Simulation summary

crystal & symmetry & case & functional & remark & substitution energy [eV] \\
\hline
Nb3TiC2N2 & I4/mmm & antimony incorporated on the niobium sublattice (next to 2 C and 4 N), 1 in 12 & MACE-MPA-0 (machine-learned potential) & - & 5.0 \\
MoW3Ta4 & Pmmm & lead incorporated on the tantalum sublattice (next to 4 Mo and 4 W), 1 in 16 & GGA-PBEsol & - & 2.6 \\
BaH2At & Cm & selenium incorporated on the astatine sublattice (22-fold site), 1 in 8 & GGA-PBEsol & - & 1.5 \\
ZrSrP2O8 & P-1 & selenium incorporated on the oxygen sublattice (site 7 of 8), 1 in 32 & r²SCAN+D3(BJ)-ATM & doubtful: it includes the strain energy of another functional's geometry & 4.6 \\
TiZrTe4 & P2/m & gallium incorporated on the titanium sublattice, 1 in 4 & HSE & doubtful: it includes the strain energy of another functional's geometry & 2.5 \\
high-pressure clinoenstatite (MgSiO3) & C2/c & arsenic incorporated on the silicon sublattice, 1 in 8 & r²SCAN+rVV10 & doubtful: it includes the strain energy of another functional's geometry & 6.7 \\
Ge3Si7C2 & P3m1 & antimony incorporated on the germanium sublattice (next to 1 Ge and 3 Si), 1 in 12 & r²SCAN+SOC & doubtful: it includes the strain energy of another functional's geometry & 1.2 \\
PdRh2 & I4/mmm & copper incorporated on the rhodium sublattice, 1 in 18 & r²SCAN+rVV10 & - & 0.1 \\
MnZn2O3 & Cc & F substituting for O (site 1 of 3), 1 in 18 & WC & doubtful: it includes the strain energy of another functional's geometry & 0.2 \\
Mo5Sb4 & I4/m & silicon incorporated on the antimony sublattice, 1 in 12 & GGA-PBEsol & - & -0.7 \\
Cu2SiS3 & Cmc21 & indium incorporated on the silicon sublattice, 1 in 6 & DFT-LDA & - & 0.8 \\
V2Ta3CN4 & P-6m2 & titanium incorporated on the tantalum sublattice (site 1 of 2), 1 in 12 & r²SCAN & - & -0.4 \\
Hf2Zr2VS10 & C2/m & Ga substituting for Zr, 1 in 4 & HSE06+D3(BJ) & doubtful: it includes the strain energy of another functional's geometry & 4.8 \\
BiTaO4 & P-1 & Zn substituting for Bi (site 2 of 2), 1 in 4 & GGA-PBEsol & - & 2.1 \\
6H-BaRuO3 & P63/mmc & Ti substituting for Ru (site 2 of 2), 1 in 6 & r²SCAN & doubtful: the cells may be in different spin or electronic states, so their differences needn't come from the stated change & -8.0 \\
HgMgSe2 & P21/m & cadmium incorporated on the mercury sublattice, 1 in 8 & MACE-MPA-0 (machine-learned potential) & doubtful & -0.6 \\